Computed values

We ran r²SCAN on the B 1s core level of AlB2-type NbB2 in P6/mmm (reference: ZrB2, in space group 191) and found that its binding energy below the Fermi energy is 188.68 eV, its shift in binding energy is 0.78 eV, its initial-state contribution to the binding energy shift is 0.90 eV and its core-level shift due to final-state effects is -0.12 eV.
We ran HSE06 on the Pt 4f7/2 core level of NiPtSi2 in #11 and found that its binding energy below the Fermi energy is 71.87 eV.
When the Ru 3d5/2 core level of YRu4P12 in #204 is calculated with HSE06, the binding energy below the Fermi energy is 277.76 eV.
When the Sb 3d core level of Nb5Sb4 in #87 (reference: antimony, in space group 166) is calculated with r²SCAN, the binding energy below the Fermi energy is 527.50 eV, the shift in binding energy is -0.70 eV, the initial-state contribution to the binding energy shift is -0.87 eV and the core-level shift due to final-state effects is 0.17 eV.
When the Al 2p core level of iron monoaluminide in #123 (reference: aluminium, in space group 225) is calculated with r²SCAN, the binding energy below the Fermi energy is 72.05 eV, the shift in binding energy is -0.65 eV, the initial-state contribution to the binding energy shift is -1.04 eV and the core-level shift due to final-state effects is 0.39 eV.
When the Al 2p3/2 core level of Ca2Pt2Al in #15 is calculated with HSE06, the binding energy below the Fermi energy is 72.24 eV.
When the O 1s core level of SrNb4O6 in #123 (reference: IrO2, in space group 136) is calculated with r²SCAN, the binding energy below the Fermi energy is 531.16 eV, the shift in binding energy is 1.16 eV, the initial-state contribution to the binding energy shift is 0.53 eV and the core-level shift due to final-state effects is 0.63 eV.
When the Ni 2p3/2 core level of LaNiIn4 in #63 is calculated with HSE06, the binding energy below the Fermi energy is 850.24 eV.
When the Ru 3d core level of Pr2Ru3Ge5 in #128 (reference: ruthenium, in space group 194) is calculated with r²SCAN, the binding energy below the Fermi energy is 279.33 eV, the shift in binding energy is -0.67 eV, the initial-state contribution to the binding energy shift is -0.83 eV and the core-level shift due to final-state effects is 0.16 eV.
When the Ga 2p core level of Ti2GaN in #194 (reference: gallium, in space group 64) is calculated with r²SCAN, the binding energy below the Fermi energy is 1116.05 eV, the shift in binding energy is -0.35 eV, the initial-state contribution to the binding energy shift is -0.40 eV and the core-level shift due to final-state effects is 0.06 eV.
We ran r²SCAN on the Mn 2p core level of B2 MnNi in Pm-3m (reference: ferromagnetic MnP, in space group 62) and found that its binding energy below the Fermi energy is 639.13 eV, its shift in binding energy is 0.43 eV, its initial-state contribution to the binding energy shift is -0.54 eV and its core-level shift due to final-state effects is 0.97 eV.
We ran r²SCAN on the Pd 3d core level of D024 TiPd3 in P63/mmc (reference: palladium, in space group 225) and found that its binding energy below the Fermi energy is 336.50 eV, its shift in binding energy is 1.42 eV, its initial-state contribution to the binding energy shift is 0.92 eV and its core-level shift due to final-state effects is 0.49 eV.